DFT results

When a pair made of hafnium substituting for aluminum and a nitrogen-site vacancy in AlN (aluminium nitride) (charge 0, spin 1, about Cs symmetry, nucleus: Al with 4 N at 1.89 to 1.93 Å, 4.82 Å from the atom with the most spin) is calculated with HSE (remark: the isotropic part lacks core polarization), the isotropic ²⁷Al HFCC is 6.16 MHz and the axial part b of the aluminum-27 hyperfine interaction (A∥ = A_iso + 2b) is 0.61 MHz. When platinum substituting for aluminum in corundum (aluminum(III) oxide) (charge +2, spin 1/2, about C1 symmetry, nucleus: Al with 6 O at 1.84 to 1.97 Å, 3.35 Å from the atom with the most spin) is calculated with DD-PBE0 on HSE06 geometries (remark: the isotropic part lacks core polarization), the isotropic ²⁷Al HFCC is -10.6 MHz and the axial part b of the aluminum-27 hyperfine interaction (A∥ = A_iso + 2b) is 0.69 MHz. When a pair made of aluminum substituting for hafnium and fluorine substituting for oxygen in HfO2 (hafnium(IV) oxide) (Pca21) (charge -1, spin 1/2, on the O site with 3 Hf at a mean 2.10 Å, about C1 symmetry, nucleus: Al with 5 O at 1.89 to 2.00 Å and 1 F at 1.94 Å, part of the defect, 3.94 Å from the atom with the most spin) is calculated with HSE (remark: this charge is never the stable one; the electron may be partly the host's own; the isotropic part lacks core polarization), the isotropic ²⁷Al HFCC is -1.20 MHz and the axial part b of the aluminum-27 hyperfine interaction (A∥ = A_iso + 2b) is -0.34 MHz. When a pair made of aluminum substituting for hafnium and tantalum substituting for hafnium in ordered Hf0.5Zr0.5O2 (Pc) (polar orthorhombic phase, Hf and Zr in alternate (001) planes, charge -1, spin 1/2, about C1 symmetry, nucleus: Al with 6 O at 1.89 to 2.12 Å, part of the defect, 3.75 Å from the atom with the most spin) is calculated with PBEsol on HSE06 geometries (remark: the isotropic part lacks core polarization), the isotropic ²⁷Al HFCC is 1.34 MHz and the axial part b of the aluminum-27 hyperfine interaction (A∥ = A_iso + 2b) is 0.32 MHz. When a pair made of aluminum substituting for titanium and gallium substituting for titanium in rutile titanium(IV) oxide (P42/mnm) (charge -1, spin 1/2, about C1 symmetry, nucleus: Al with 6 O at 1.86 to 1.96 Å, part of the defect, 1.96 Å from the atom with the most spin) is calculated with PBEsol on HSE06 geometries (remark: this charge is never the stable one; the isotropic part lacks core polarization), the isotropic ²⁷Al HFCC is -15.9 MHz and the axial part b of the aluminum-27 hyperfine interaction (A∥ = A_iso + 2b) is 0.62 MHz. We ran DD-PBE0 on HSE06 geometries on a pair made of aluminum substituting for silicon and an oxygen-on-nitrogen antisite in Si2N2O (disilicon dinitride oxide) (Cmc21) (charge +1, spin 1/2, about C1 symmetry, nucleus: Al with 2 O at 1.67 to 1.85 Å and 2 N at 1.78 to 1.90 Å, part of the defect, 1.9 Å from the atom with the most spin) (remark: the isotropic part lacks core polarization) and found that its isotropic ²⁷Al HFCC is -27.8 MHz and its axial part b of the aluminum-27 hyperfine interaction (A∥ = A_iso + 2b) is 0.73 MHz.